Simulation summary

DFT (r2SCAN) predicts that an ordered alloy with N on 1 of 16 Si sites in Si (Fd-3m) (neutral Si15N cell of symmetry R3m, in shear on (111) along [11-2], other stresses relaxed) (remark: the structure may change to another form before the highest stress; the cell distorts with no load, and only one orientation of that was followed) has a shear stress (true) at 16.6% applied shear strain of 3.65 GPa, a shear stress (true) at 20.1% applied shear strain of 4.38 GPa, a shear stress (true) at 23.6% applied shear strain of 4.98 GPa, a shear stress (true) at 27.1% applied shear strain of 5.48 GPa, a shear stress (true) at 30.6% applied shear strain of 5.82 GPa and a shear stress (true) at 34.1% applied shear strain of 5.86 GPa.

DFT (PBEsol) gives ruthenium monosilicide (RuSi) (Pm-3m, cubic) (in shear on (110) along [1-10], other stresses relaxed) a shear stress (true) at 1.4% applied shear strain of 2.69 GPa, a shear stress (true) at 3.5% applied shear strain of 6.74 GPa, a shear stress (true) at 7% applied shear strain of 13.4 GPa and a shear stress (true) at 10.5% applied shear strain of 18.2 GPa.

DFT (PBEsol) gives Cu6Sn5 (C2/c, monoclinic) (η′-phase structure, axes b < c < a, β = 98°, in shear on (110) along [1-10], other stresses relaxed) a shear stress (true) at 19.2% applied shear strain of 5.53 GPa and a shear stress (true) at 21% applied shear strain of 5.12 GPa.

RPBE predicts that columbium (Nb) (Im-3m, cubic) (in shear on (110) along [001], other stresses relaxed) has a shear stress (true) at 1.4% applied shear strain of 0.22 GPa, a shear stress (true) at 3.5% applied shear strain of 0.44 GPa, a shear stress (true) at 7% applied shear strain of 1.13 GPa, a shear stress (true) at 10.5% applied shear strain of 2.39 GPa, a shear stress (true) at 14% applied shear strain of 3.66 GPa and a shear stress (true) at 17.5% applied shear strain of 5.30 GPa.

DFT (r2SCAN) predicts that CrSi2 (P6222) (C40 structure, in shear on (11-21) along [1-100], other stresses relaxed) has a shear stress (true) at 21% applied shear strain of 26.0 GPa, a shear stress (true) at 24.5% applied shear strain of 25.6 GPa and a shear stress (true) at 28% applied shear strain of 21.2 GPa.

DFT (r2SCAN) gives Ru2Al3 (I4/mmm) (Os2Al3-type structure, in shear on (110) along [1-10], other stresses relaxed) a shear stress (true) at 18.6% applied shear strain of 17.1 GPa, a shear stress (true) at 19.2% applied shear strain of 17.0 GPa, a shear stress (true) at 20.1% applied shear strain of 16.5 GPa and a shear stress (true) at 21% applied shear strain of 15.8 GPa.

DFT (r2SCAN) predicts that cobalt metal (Co) (P63/mmc, hexagonal) (under a constant hydrostatic tension of 2 GPa, in shear on (0001) along [1-100], other stresses relaxed, stress and strain counted from the hydrostatic state) has a shear stress (true) at 7.9% applied shear strain of 3.52 GPa, a shear stress (true) at 8.8% applied shear strain of 3.56 GPa, a shear stress (true) at 9.2% applied shear strain of 3.55 GPa and a shear stress (true) at 9.6% applied shear strain of 3.43 GPa.

RPBE gives niobium trialuminide (NbAl3) (I4/mmm, tetragonal) (D022 structure, in shear on (001) along [010], other stresses relaxed) a shear stress (true) at 1.4% applied shear strain of 1.40 GPa, a shear stress (true) at 3.5% applied shear strain of 3.48 GPa, a shear stress (true) at 7% applied shear strain of 6.79 GPa, a shear stress (true) at 10.5% applied shear strain of 9.79 GPa, a shear stress (true) at 14% applied shear strain of 12.4 GPa and a shear stress (true) at 17.5% applied shear strain of 14.4 GPa.